Simulation summary

According to DFT-r2SCAN, an O atom (bonded to 1 In and 2 Ga; to 2 In and 1 Ga without the defect; 2.91 Å from the defect) at interstitial H (charge -1; as a hydroxyl; nearest metals Ga at 2.2 Å, In at 2.5 Å, Zn at 2.6 Å, Ga at 2.7 Å and Ga at 2.8 Å) in amorphous InGaZnO₄ cooled from the melt at 3 K/ps (remark: not checked against measurements; a learned potential made the glass; it may ionize in a larger cell; metals trap two of the electrons, and in HSE06 such forms are almost never as stable as charge +1; includes a lasting rearrangement of the glass; without the cell's charged background, about 0.2 eV higher per unit of positive charge; with the core hole its sign may differ) has an O 1s XPS binding energy shift (initial-state approximation) referenced to the mean of all O sites in the defect-free film of 0.10 eV and a change in the atom's initial-state O 1s binding energy on introducing the defect of 0.12 eV.